Compound, Symmetry, Case, Functional, Remark, C_Q(⁷³Ge) [MHz], net unpaired spin inside the atomic Voronoi polyhedron [electrons]
alpha-quartz GeO2, P3121, "Si on Ge's site next to Y on Ge's site, charge 0, spin 1/2, about C1 symmetry, nucleus: Ge with 4 O at 1.73 to 1.74 Å, 4.42 Å from the atom with the most spin", PBEsol on HSE06 geometries, "a lower, rearranged state exists", 6.89, 0.000